* MgZnS2 (space group P-4m2), at 600 K: r²SCAN lattice thermal conductivity 7.8 W/(m K), isotopically pure lattice thermal conductivity 8.0 W/(m K), lattice thermal conductivity in 100 nm grains 4.9 W/(m K), lattice thermal diffusivity 4.1 mm²/s, isochoric heat capacity 1.90 MJ/(m³ K), heat capacity weighted anharmonic linewidth percent of frequency 2.4